Calculated properties

With r2SCAN+rVV10, we obtain for the etch step (*CH2)2(*O)SiF + HF(g) + NH3(g) → (*CH2)2SiF2 + *OH + NH3(g) (HF breaking the Si-O back bond, with NH3 as the proton's relay; CH2 in place of two of the site's O neighbours) on α-cristobalite SiO2(101) with 4.9 single silanols per nm² (1.63 nm² cell) a newly formed Si–F bond distance in the product state of 1.61 angstrom and a newly formed O–H bond distance in the product state of 0.97 angstrom.

With r2SCAN+rVV10, we obtain for an unsupported 6-cation-layer HfO2 (100) slab cleaved from the monoclinic P21/c phase (both surfaces substituted, each with 1 × (3 O → 2 N) per 27 Å²) (remark: not checked against measurements) a percent change in the distance between cation planes 1 and 2 with respect to the bulk (counting inward from each surface and averaging the two) of -8.5 %, a percent change in the distance between cation planes 2 and 3 with respect to the bulk (counting inward from each surface and averaging the two) of 0.3 % and a percent change in the distance between cation planes 3 and 4 with respect to the bulk (counting inward from each surface and averaging the two) of -0.2 %.